Calculated properties

In4BiSb3 (I4mm) | HSE06 (remark: doubtful: it includes the strain energy of another functional's geometry) | energy of mixing ΔE_mix (reference states: InBi and InSb, both in space group P4/nmm) 2.654 meV per atom